Calculations on Nb₃SeS₃ in P6₃/m, hexagonal with G0W0 from r2SCAN yield a G0W0/r2SCAN relative band narrowing at EF of -1 %, a width of the occupied bands in r²SCAN-based single-shot GW of 7.41 eV and a Z(EF) from r2SCAN-based G0W0 of 0.669.
With r²SCAN, we obtain for ordered Mg₀.₅Cd₀.₅SiAs₂ in I4̄, tetragonal a maximum directional lattice thermal conductivity at 300 K from the Boltzmann transport equation with r2SCAN of 10.66 W/m·K.
Calculations on Zr4PdGa in I422 with r²SCAN yield a ρ(300 K) of 104.0 μΩ cm.
Calculations on the (011) facet of yttrium molybdenum nitride (YMoN₂) in P1̄, triclinic with r²SCAN yield a surface energy σ of 1.01 J/m2.
Calculations on Ta₂Sn intermetallic in I4/mmm, tetragonal with r²SCAN yield an Ep,mid/Ep,max of the three principal plasma energies of 0.88, a solar absorptance of a flat surface of 46 %, a localised surface plasmon Q factor (−ε1/ε2) for 1550 nm light of 0.00, a 1550 nm reflectivity of 57 % and a difference in %R between polarizations (λ = 1550 nm) of 12 points.
Calculations on holmium magnesium sulfide (Ho₄MgS₇) in Cm, monoclinic with r2SCAN+rVV10 yield a volume of 21.4 A^3/atom.
Calculations on ZnGa₂GeN₄ in I4̄2m, tetragonal with r2SCAN+rVV10 yield a bulk modulus K of 196 GPa.
With r²SCAN, we obtain for yttrium tantalum oxide (YTa₃O₉) in P2₁/m, monoclinic a formation energy from the elements of -3.31 eV/atom.